{"compound": "GB diffusion of O in the Σ5 (210)[001] symmetric tilt GB of fcc Au", "method": "PBEsol", "remark": "the same calculation in r2SCAN missed its lab check", "ΔE for moving the solute from its most stable bulk Au site to the segregation site (negative = downhill) [eV]": -0.69}
{"compound": "WZ Ga0.67Sc0.33N(0001) between (0001)-oriented rhenium plates with no voltage across them", "system": "8 cation planes thick, ordered alloy with zigzag chains of the minority cation, hcp Re strained to the film, single domain, planes numbered from the interface P points away from", "method": "r2SCAN+rVV10", "remark": "not checked against measurements; an interface reacted", "cation ⟨q_Bader⟩ in cation layer 7 [e]": 1.69, "cation ⟨q_Bader⟩ in cation layer 8 [e]": 1.41}
{"compound": "amorphous SiO2 with a surface OH density of 4.1 nm⁻²", "system": "band of the O-H stretch of hydrogen-bonded OH bonded to Si (the lower in wavenumber of 2 such; one mode per cell) at the reacting site before the step O-H* + SiMe3(OMe) → O-SiMe2(OMe)* + CH4, lateral cell size 1.5 nm²", "method": "PBEsol", "remark": "one small patch, and a learned potential made the glass", "avg. bond length (stretching bonds) [Å]": 0.993}
{"compound": "gas-phase proton-transfer reaction MoCl3I + HI → MoCl2I2 + HCl", "method": "transition-state theory with Eckart tunneling on ωB97M-V//ωB97X-D3(BJ)", "remark": "this method missed its lab check on rates; part of the path wasn't followed, so the barrier may be higher", "log10 per-collision reaction probability (HPL, 100 °C)": -11.3, "log10 per-collision reaction probability (HPL, 200 °C)": -9.8, "log10 per-collision reaction probability (HPL, 300 °C)": -8.7, "log10 per-collision reaction probability (HPL, 400 °C)": -8.0}
{"compound": "HfZrO4", "space_group": "Pc", "system": "Ta on Hf's site, net spin 0 μB at charge +1 and 1 μB at charge 0", "method": "HSE06", "remark": "from an extrapolated curve; such barriers missed their lab check, and real ones can be far lower", "classical electron capture barrier at charge +1 from the configuration coordinate diagram [eV]": 0.01}
{"compound": "clean Cu(100)", "system": "band of the Mo-O stretch of O bonded to Cu and Mo (one mode per cell) at the reacting site after the step MoO2Cl2 → MoO2Cl* + Cl*, lateral cell size 1.0 nm²", "method": "rev-vdW-DF2", "remark": "the product may have lower forms", "avg. bond length (stretching bonds) [Å]": 1.747}
{"compound": "Al3Ni2", "space_group": "#164", "system": "Ru solute, rich limits from the elemental reference phases or the onset of spontaneous vacancy formation, neglecting secondary compound phases", "method": "optB86b-vdW on r2SCAN geometries", "remark": "the same calculation in r2SCAN missed its lab check; this route is in doubt", "Q (V_Ni mechanism, equilibrium, Ni-rich, from the most stable site) [eV]": 4.42, "activation energy for Al-vacancy-mediated diffusion at equilibrium under Ni-rich conditions, referenced to the most stable site [eV]": 3.32, "activation energy for Ni-vacancy-mediated diffusion at equilibrium under Al-rich conditions, referenced to the most stable site [eV]": 2.88, "Q (V_Al mechanism, equilibrium, Al-rich, from the most stable site) [eV]": 6.92}
{"compound": "hafnon (HfSiO4)", "system": "point defect Al_Si", "method": "DD-RSH-CAM", "off-center displacement of Al (charge state +1) [Å]": 0.25}
{"compound": "sphalerite (ZnS)", "system": "point defect N_S, spin magnetic moments of 0 and 1 μB in charge states +1 and 0, respectively", "method": "DD-r2SCAN", "remark": "it has rearranged away from the named sites; one vibration describes it poorly; the carrier moves to other atoms on the way, and a lower barrier may exist; such barriers missed their lab check, and real ones can be far lower", "classical electron capture barrier at charge +1 from the configuration coordinate diagram [eV]": 0.15}
{"compound": "anatase TiO2", "system": "point defect Co_Ti, charge +2, spin 3/2, about C1 symmetry, nucleus: O with 3 Ti at 1.91 to 2.00 Å, 4.19 Å from the atom with the most spin", "method": "PBEsol on HSE06 geometries", "remark": "a lower, rearranged state exists; another electronic state than HSE06's", "¹⁷O hyperfine coupling (A_xx + A_yy + A_zz)/3 [MHz]": -1.39, "¹⁷O anisotropic HFCC A_aniso (A∥ = A_iso + 2A_aniso) [MHz]": -2.06, "¹⁷O C_Q [MHz]": -0.89, "spin density integrated over the atom's Voronoi cell [electrons]": 0.038}
{"compound": "F_O defect in a-In-Ga-Zn-O with a cation ratio of In:Ga:Zn = 1:4:1", "method": "HSE06 (relaxed in HSE06)", "remark": "a learned potential made the glass; not checked against measurements; a lower hop is often missed; one hop doesn't show how mobile it is", "SD of the lowest hop barrier over sites, F hopping at charge +1 [eV]": 0.60}
{"compound": "the reaction SiIN(CH3)2* → SiN(CH3)2* + I* on Mo/Si-terminated tetragonal MoSi2(110)", "method": "optB88-vdW//rev-vdW-DF2", "remark": "not checked against measurements; an adsorbate has partly split", "reaction energy at infinite separation of the adsorbed species [eV]": -0.07}
{"compound": "missing O atom with F added, near the boundary of amorphous ZrO2 on amorphous Al2O3", "system": "within non-crystalline Al2O3, 1.9 Å from interface no. 1", "method": "HSE06", "remark": "one site in one model; a lower structure may be missing; not checked against measurements", "F binding energy with E_F at the valence band edge of a-ZrO2 (free-atom reference, positive = bound) [eV]": 1.37, "energy required to remove the F atom to a free atom, with the Fermi level at midgap of amorphous ZrO2 [eV]": 3.90}
{"compound": "reaction Ti(CH3CH(CH3)O)2* → Ti(CH3CH(CH3)O)* + CH3CH(CH3)O* on Si/Ti-terminated Ti5Si3(0001)", "method": "r2SCAN+rVV10//rev-vdW-DF2", "remark": "the same calculation in rev-vdW-DF2 missed its lab check; run without spin, with rev-vdW-DF2's change with spin added; the program warned about an electronic state; the saddle has no imaginary mode on a rigid slab", "E_a from the adsorbed reactant [eV]": 0.74}
{"compound": "ZnTe (F-43m) with Sb on 3.12% of the Te sites (5.6×10²⁰ cm⁻³)", "system": "periodic array of neutral dopants, at the undoped r2SCAN+rVV10 lattice, no spin-orbit coupling", "method": "TASK on r2SCAN geometries", "remark": "not checked against measurements", "hole–dopant scattering potential (rms matrix element × cell volume) for states 0.52 Å⁻¹ apart and 0.21 eV from the band edge [eV Å³]": 130}
{"compound": "TaAs", "space_group": "#109", "system": "freestanding 0.59-nm-thick (001)-oriented thin film, asymmetric slab of 4 atomic layers, ordered N adlayer (8.4 atoms/nm²) on the Ta-terminated top surface", "method": "r2SCAN", "relaxed interlayer distance between layers 1 and 2 from the top [Å]": 1.243, "relaxed interlayer distance between layers 2 and 3 from the top [Å]": 1.918, "relaxed interlayer distance between layers 3 and 4 from the top [Å]": 1.018}
{"compound": "cubic BAs", "space_group": "#216", "system": "point defect Ni_B, spin magnetic moments of 2 and 1 μB in charge states -1 and -2, respectively", "method": "HISS", "ΔQ (-1/-2) [amu^½ Å]": 1.68, "maximum atomic displacement between charge states -1 and -2 [Å]": 0.11}
{"compound": "bare wurtzite ZnO(10-10)", "system": "ordered monolayer of the amine C4H11N (R-NH2 → RNH2*, R = butyl), 4.47 molecules per nm², 3 per cell", "method": "optB88-vdW on rev-vdW-DF2 geometries", "remark": "not checked against measurements", "ΔE_rxn per molecule (vs uncoated surface + gas, negative if favourable) [eV]": -1.73}
{"compound": "a single Zn adatom on bare AlN(10-10)", "method": "PBEsol", "remark": "the same calculation in r2SCAN+rVV10 missed its lab check on metal adatoms", "energy of adsorption from the free atom (negative for stable adsorption) [eV]": -0.967}
{"compound": "amorphous Ga2O3", "system": "Ga atom (neighbours O at 1.82, 1.84, 1.86 and 1.86 Å; nearest metal Ga at 2.97 Å; 4.01 Å from the defect) at an O vacancy holding one H (charge 0; as H on metal; the missing O was bonded to 3 Ga; nearest metals Ga at 1.9 Å, Ga at 2.1 Å, Ga at 2.1 Å, Ga at 3.1 Å and Ga at 3.6 Å)", "method": "r2SCAN", "remark": "not checked against measurements; a learned potential made the glass; this method's Ga and In couplings were 30 to 70% too small in two measured radicals; the isotropic part lacks core polarization; this form is never the stable one in HSE06", "isotropic component of the ⁶⁹Ga hyperfine coupling tensor [MHz]": 171, "gallium-69 principal hyperfine value of least magnitude [MHz]": 167, "⁶⁹Ga hyperfine coupling A_yy (intermediate-magnitude principal value) [MHz]": 167, "principal ⁶⁹Ga hyperfine coupling constant of largest magnitude [MHz]": 181}
{"compound": "interstitial H near the interface of Al2O3 on Si(001)", "system": "0.0 Å into the amorphous Al2O3 from interface 2, the lower (001) face of Si against Al2O3, bonded to 1 Si at charge +1, bonded to 1 Si at charge -1, Fermi level at the VBM of Si, against H2 molecules", "method": "r2SCAN", "remark": "one site in one model; its rebonding leaves an atom further out short of a bond; not checked against measurements", "formation energy (q = 0) [eV]": 1.22}
{"compound": "parallel CdBr2 homobilayer with the stacking sequence AbC BcA", "system": "atomic planes listed from the bottom, A/B/C for anions and a/b/c for cations", "method": "r2SCAN+rVV10", "d_int (distance between the layers' facing atomic planes) [Å]": 3.192, "interlayer C-mode frequency (rigid-layer approximation) [1/cm]": 13.1, "interlayer breathing mode frequency in the rigid-layer approximation [1/cm]": 26.3}
{"compound": "TiAl3", "space_group": "I4/mmm", "system": "interstitial Br, most stable site, Br takes a site of Al and pushes that atom out, Br next to 6 Al and 3 Ti, host Al displaced off the lattice sites, Br taken from HBr with release of H2", "method": "r2SCAN", "remark": "not checked against measurements", "solution energy without ZPE correction [eV]": 5.19, "zero-point-corrected energy of solution ΔE_sol [eV]": 5.19}
{"compound": "the gas-phase dissociative electron attachment e⁻ + Se(NH2)(NEt2) → Se(NH2)⁻ + NEt2", "method": "B2GP-PLYP-D3(BJ)//ωB97X-D3(BJ)", "remark": "not checked against measurements", "minimum energy thermochemically required for the reaction at 0 K [eV]": 0.62}
{"compound": "clean c-TaN(100) with a distorted structure", "system": "C atom (bonded to 2 H, C and Ga, and to Ta of the surface) of intact adsorbed GaEt3, areal coverage of 0.65 per square nanometer", "method": "PBEsol ΔSCF on r2SCAN+rVV10 geometries", "remark": "its lab check passed, but had no case like this; the thin slab distorts; the surface is metastable, as it has a lower form; the slab is probably too thin, so it may be 0.4 eV off", "C 1s BE (vs. E_F, one-point calibration to experiment) [eV]": 284.58}
{"compound": "aqueous oxidation of the Si-Si bond of Si(OH)3-Si(OH)3 (a cluster model of silicon) by peracetic acid", "system": "3 extra explicit H2O, [etchant] = 1 M, multistep oxidation pathway", "method": "LC-ωPBE-D3(BJ)/SMD//B3LYP-D4", "remark": "this method missed its lab check", "Gibbs free energy of activation ΔG‡ at 25 °C for the greatest climb from the reactants or any previously reached minimum [kJ/mol]": 97.0, "lg(k/s⁻¹) per bond from Eyring theory at 25 °C and c(etchant) = 1 mol/L": -4.2}
{"compound": "amorphous multicomponent oxide with In, Ga and Zn cations in a mole ratio of 3:2:1", "system": "In atom (bonded to 6 O; 3.90 Å from the defect) at interstitial H (charge -1; as H on metal; nearest metals In at 1.8 Å, In at 2.2 Å, Zn at 2.8 Å, In at 3.2 Å and Ga at 3.4 Å)", "method": "LAK on r2SCAN geometries", "remark": "such values missed their lab check, which had only other elements; a learned potential made the glass; usually not the lowest form at this charge", "¹¹⁵In quadrupole coupling C_Q (eQV_zz/h) [MHz]": 349}
{"compound": "clean Rh(111)", "system": "band of the in-plane vibration of H bonded to three Rh (the lower in wavenumber of 2 such; one mode per cell) at the reacting site before the step SiH3* → SiH2* + H* (earlier: SiH4 dissociates at its bond to H), lateral cell size 1.0 nm²", "method": "PBEsol", "remark": "such values missed their lab check in r2SCAN+rVV10; two H had left the Si atom beforehand, which the equation doesn't show", "ω_harm [1/cm]": 687}
{"compound": "hydroxylated monoclinic HfO2(-111), with 2.3 terminal OH and 2.3 bridging OH per nm²", "system": "F atom (bonded to Hf of the surface) of reacted SF4 (split into F3S (on O) and F (on Hf)), coverage 0.76 per nm²", "method": "r2SCAN on r2SCAN+rVV10 geometries", "remark": "other products may be lower", "ground-state q_Bader(F) [e]": -0.72, "Bader charge on F in the core-hole state, including the charge of the hole [e]": 0.01, "gain in QTAIM electron population of the adsorbate due to the core hole (exaggerates the charge transfer)": 0.23}
{"compound": "gaseous GaMe(SiMe3)", "system": "name: methyl(trimethylsilyl)gallium", "method": "G0W0@ωB97X-D3(BJ)//ωB97X-D3(BJ)", "remark": "not checked against measurements", "binding energy of occupied level 13, counted from the highest, with levels of like energy grouped [eV]": 22.0, "binding energy of occupied level 14, counted from the highest, with levels of like energy grouped [eV]": 22.9, "binding energy of occupied level 15, counted from the highest, with levels of like energy grouped [eV]": 25.3}
{"compound": "alpha-Al2O3", "space_group": "#167", "system": "Y_Al–Mg_Al pair, net charge -1 e", "method": "r2SCAN", "remark": "such values missed their lab check, which had only other elements", "initial-state Al 2p core-level shift ΔE_B with respect to the perfect crystal for the atom at 2.7 Å from the defect centre [eV]": -0.61, "initial-state Al 2p core-level shift ΔE_B with respect to the perfect crystal for the atom at 2.9 Å from the defect centre [eV]": -0.57, "initial-state chemical shift of the Al 2p binding energy with respect to the defect-free host, averaged over 2 atoms located 3.6 Å from the center of the defect [eV]": -0.42}
{"compound": "non-crystalline In-Ga oxide of metal composition In:Ga = 3:1", "system": "O atom (bonded to 3 In; 3.31 Å from the defect) at interstitial H (charge -1; as a hydroxyl; nearest metals In at 2.5 Å, In at 2.5 Å, In at 2.6 Å, In at 2.8 Å and In at 3.2 Å)", "method": "LAK on r2SCAN geometries", "remark": "such values missed their lab check; a learned potential made the glass; metals trap two of the electrons, and in HSE06 such forms are almost never as stable as charge +1; includes a lasting rearrangement of the glass", "nuclear quadrupole coupling constant C_Q of ¹⁷O [MHz]": 4.43}